When Ta2SiC (P4/mmm, tetragonal) is calculated with optB88-vdW, the N(E) within ~0.4 eV of EF is 0.458 states/eV per atom. When S substituting for N in Ti2AlN (P63/mmc) (1 in 8) is calculated with PBEsol, the N(E) within ~0.4 eV of EF is 0.453 states/eV per atom. When BaAl4 (I4/mmm) is calculated with WC, the N(E) within ~0.4 eV of EF is 0.293 states/eV per atom. When a neutral As vacancy in Ta2AsP (Imm2) (36-atom cell) is calculated with LDA, the N(E) within ~0.4 eV of EF is 0.311 states/eV per atom. When TiWAlC (P-3m1, trigonal) is calculated with PBE, the N(E) within ~0.4 eV of EF is 0.360 states/eV per atom. We ran PBE on Sb on the Te site in ordered PtSSe0.5Te0.5 (Pm, monoclinic) (1 in 8) (remark: doubtful: the average over energy may be far from the value at the Fermi level itself, and can even change the other way) and found that its N(E) within ~0.4 eV of EF is 0.229 states/eV per atom. We ran optB88-vdW on Bi on the S site (site 4 of 4) in ordered SnS1.25Te0.25Se0.5 (Cm, monoclinic) (1 in 10) and found that its N(E) within ~0.4 eV of EF is 0.224 states/eV per atom. When θ-Al2Cu (I4/mcm) is calculated with LDA, the N(E) within ~0.4 eV of EF is 0.347 states/eV per atom. When O on the N site in VWN2 (P-6m2, hexagonal) (25% O) is calculated with PBEsol, the N(E) within ~0.4 eV of EF is 0.413 states/eV per atom. We ran optB88-vdW on Bi on the Te site in MoReS3Te (P3m1, trigonal) (1 in 4) and found that its N(E) within ~0.4 eV of EF is 0.293 states/eV per atom. We ran PBE on EuAlGa3 (I4mm) (remark: doubtful) and found that its N(E) within ~0.4 eV of EF is 0.648 states/eV per atom and its spin polarization P close to the Fermi level is 61.72 %. When a neutral Ga-on-S antisite (site 2 of 4) in AlIn3Ga2Te4S4 (Pm) (28-atom cell) is calculated with r2SCAN, the N(E) within ~0.4 eV of EF is 0.217 states/eV per atom. When a neutral missing C atom in TaC (P6_3/mmc, hexagonal) (32-atom cell) is calculated with PBE, the N(E) within ~0.4 eV of EF is 0.386 states/eV per atom. We ran PBEsol on HfTiCSi (Pmn2_1, orthorhombic) and found that its N(E) within ~0.4 eV of EF is 0.383 states/eV per atom. We ran r²SCAN+SOC on a neutral missing C atom in ThAl4C4 (I4/m, tetragonal) (27-atom cell) and found that its N(E) within ~0.4 eV of EF is 0.138 states/eV per atom. When a neutral C-on-Ge antisite (site 2 of 2) in Si3CGe2 (P3m1) (24-atom cell) is calculated with PBE+D2, the N(E) within ~0.4 eV of EF is 0.130 states/eV per atom.